Na4AgCl5 (R-3m) | r2SCAN+D3(BJ)-ATM | E_f: -1.85 eV/atom
Al2 In1 N4 Sc1 (C2/m) | vdW-DF-cx (remark: doubtful: it includes the strain energy of another functional's geometry) | E_f: -1.31 eV/atom
SrNiSi (P4/nmm), +1% biaxial strain in the (001) plane | DFT-PBEsol | atomic volume: 22.6 Å³ per atom
Br4 Cs1 Ge1 Rb1 (I4mm), (110) in-plane biaxial strain of -2% | DFT-r2SCAN | atomic volume: 37.1 Å³ per atom